Ta3NbP4 [Pmm2] was studied in GAM, where its electronic density of states near the Fermi level (within about 0.4 eV) equals 0.179 states/eV per atom.
Within PBEsol, CaAu₇ [Fm-3m, cubic] is found to have an electronic density of states near the Fermi level (within about 0.4 eV) of 0.333 states/eV per atom.
Within HSE06, Ta₆VMo₅C₂N₆ [Cm, monoclinic] (distant dopant pair) is found to have an electronic density of states near the Fermi level (within about 0.4 eV) of 0.341 states/eV per atom.
Within MS-B86bl, In incorporated on the Si sublattice in Rh₃Si [I4/mcm, tetragonal] (site fraction 1/8) is found to have an electronic density of states near the Fermi level (within about 0.4 eV) of 0.810 states/eV per atom.
Within r2SCAN-L, Zr₄Ta₄Rh [I4/mmm, tetragonal] is found to have an electronic density of states near the Fermi level (within about 0.4 eV) of 1.278 states/eV per atom.
Within LDA, a neutral N vacancy defect in Ca₂N [R-3m, rhombohedral] (36-atom host supercell) is found to have an electronic density of states near the Fermi level (within about 0.4 eV) of 0.365 states/eV per atom.
A neutral In vacancy defect (12-fold site) in LaRuIn₅ [P4/mmm, tetragonal] (28-atom host supercell) was studied in r2SCAN+SOC, where its electronic density of states near the Fermi level (within about 0.4 eV) equals 0.548 states/eV per atom.
Within PBEsol, MnWIr6 [P-6m2] (remark: not the ground state) is found to have an electronic density of states near the Fermi level (within about 0.4 eV) of 0.754 states/eV per atom, a degree of spin polarisation around E_F of 38.72 %, a Voigt–Reuss–Hill shear modulus of 185.6 GPa, a VRH Young's modulus of 473.2 GPa, a max. Γ phonon freq. (computed cell) of 216.9 cm^-1 and a maximum spin magnetic moment on a single atom of 2.575 μB.
Within HSE06, a neutral Cu-on-Rh antisite (site 2 of 5) in Rh₁₄CuAl [P4/mmm, tetragonal] (32-atom host supercell) is found to have an electronic density of states near the Fermi level (within about 0.4 eV) of 0.836 states/eV per atom.
Within PBEsol, Ti incorporated on the Ta sublattice (site 1 of 2) in ordered Ta₂W₂.₅Mo₀.₅ [P4/mmm, tetragonal] (site fraction 1/16) is found to have an electronic density of states near the Fermi level (within about 0.4 eV) of 0.617 states/eV per atom.
Within HSE06, Sr₂Rh₂GeSi [P4mm, tetragonal] is found to have an electronic density of states near the Fermi level (within about 0.4 eV) of 0.423 states/eV per atom.
Within WC, Pd incorporated on the Ru sublattice (next to 3 Ga, 5 Nb and 6 Ru) in Nb₃Ru₄Ga [R-3m, rhombohedral] (x_Pd = 25%) is found to have an electronic density of states near the Fermi level (within about 0.4 eV) of 0.805 states/eV per atom.
Hf incorporated on the Ti sublattice (site 1 of 2) in Ni3Ti-type TiPd₃ (site fraction 1/12) was studied in r2SCAN+SOC, where its electronic density of states near the Fermi level (within about 0.4 eV) equals 0.442 states/eV per atom.
Within HSE12s, Pb incorporated on the Bi sublattice in PtBiSe [P2₁3, cubic] (site fraction 1/8) is found to have an electronic density of states near the Fermi level (within about 0.4 eV) of 0.360 states/eV per atom.
I incorporated on the Se sublattice in 2H-NbSe₂ (site fraction 1/16) was studied in r2SCAN+D3(BJ) (remark: doubtful: the cells may differ in a second way, such as a distortion that only some of them made, so their differences needn't come from the stated change), where its electronic density of states near the Fermi level (within about 0.4 eV) equals 0.555 states/eV per atom.
Within HSE06, Ca5Hg3 [Fmmm] is found to have an electronic density of states near the Fermi level (within about 0.4 eV) of 0.670 states/eV per atom.
Within PBEsol, CaAu₆Zn₆ [P6/mmm, hexagonal] is found to have an electronic density of states near the Fermi level (within about 0.4 eV) of 0.329 states/eV per atom.
Nb incorporated on the Sn sublattice in fluorite-type PtSn₂ (site fraction 1/16) was studied in optB88-vdW, where its electronic density of states near the Fermi level (within about 0.4 eV) equals 0.435 states/eV per atom.
Sc₃Au₄ [I4/mmm, tetragonal] was studied in OFR2 (remark: doubtful: the average over energy may be far from the value at the Fermi level itself, and can even change the other way), where its electronic density of states near the Fermi level (within about 0.4 eV) equals 0.683 states/eV per atom.
Zr substituting for Nb (3-fold site) in Nb3GaC2 [P63/mmc] (1 in 24) was studied in TM, where its electronic density of states near the Fermi level (within about 0.4 eV) equals 0.321 states/eV per atom.
Within rev-vdW-DF2, TiNbSi2As2 [P4mm] is found to have an electronic density of states near the Fermi level (within about 0.4 eV) of 0.309 states/eV per atom.
Within PBEsol, Mg₄PdPtCu₆ [R-3m, rhombohedral] is found to have an electronic density of states near the Fermi level (within about 0.4 eV) of 0.322 states/eV per atom.
Within PBEsol, Sc₅Ir₃ [P-1, triclinic] is found to have an electronic density of states near the Fermi level (within about 0.4 eV) of 0.752 states/eV per atom.
Within HSE06, a neutral Pd vacancy defect in Y₂Pt₂Pd₄B [I4/mmm, tetragonal] (36-atom host supercell) is found to have an electronic density of states near the Fermi level (within about 0.4 eV) of 0.277 states/eV per atom.